Ga<sub>4</sub>SnSb<sub>2</sub>Se (I-42m), interstitial H atom; r2SCAN+rVV10 with HSE06 band edges (remark: further charges may be stable); (+/-) defect level above the top of the valence band 0.60 eV; (+/-) defect level below the bottom of the conduction band 0.07 eV
Bi2W2O9 (Pbcn), Co on W's site; r2SCAN with HSE06 band edges (remark: further charges may be stable); (3-/4-) defect level above the top of the valence band 2.36 eV; (3-/4-) defect level below the bottom of the conduction band 1.21 eV
chalcopyrite ZnGeP<sub>2</sub>, P-site O; HSE; (+/0) defect level above the top of the valence band 0.92 eV; donor ionization energy (+/0) 0.97 eV; acceptor ionization energy (0/-) 0.95 eV; (0/-) defect level below the bottom of the conduction band 0.94 eV
clinobarylite (BaBe<sub>2</sub>Si<sub>2</sub>O<sub>7</sub>), Ba-site K; r2SCAN with HSE06 band edges (remark: further charges may be stable); acceptor ionization energy (0/-) 1.62 eV; (0/-) defect level below the bottom of the conduction band 6.01 eV
Ca2GeSiN4 (I-4), Si vacancy; HSE; (4+/3+) defect level above the top of the valence band 0.89 eV; (4+/3+) defect level below the bottom of the conduction band 4.12 eV; (3+/2+) defect level above the top of the valence band 0.95 eV; (3+/2+) defect level below the bottom of the conduction band 4.05 eV; (2+/+) defect level above the top of the valence band 1.92 eV; (2+/+) defect level below the bottom of the conduction band 3.09 eV
monoclinic HfO<sub>2</sub> (P2<sub>1</sub>/c), Hf-site Bi; HSE (remark: further charges may be stable); (+/-) defect level above the top of the valence band 1.85 eV; (+/-) defect level below the bottom of the conduction band 3.87 eV
barium hafnium oxide Ba<sub>4</sub>Hf<sub>3</sub>O<sub>10</sub> (I4/mmm), Hf-site vanadium, site 4e at 0 0 0.14; HSE; (+/0) defect level above the top of the valence band 1.59 eV; donor ionization energy (+/0) 3.60 eV; acceptor ionization energy (0/-) 2.80 eV; (0/-) defect level below the bottom of the conduction band 2.39 eV; (-/2-) defect level above the top of the valence band 4.05 eV; (-/2-) defect level below the bottom of the conduction band 1.13 eV
Na<sub>3</sub>BP<sub>2</sub> (P2<sub>1</sub>/c), P vacancy, site 4e at 0.45 0.06 0.73; r2SCAN with HSE06 band edges (remark: further charges may be stable); (+/0) defect level above the top of the valence band 1.75 eV; donor ionization energy (+/0) 0.86 eV; acceptor ionization energy (0/-) 2.30 eV; (0/-) defect level below the bottom of the conduction band 0.31 eV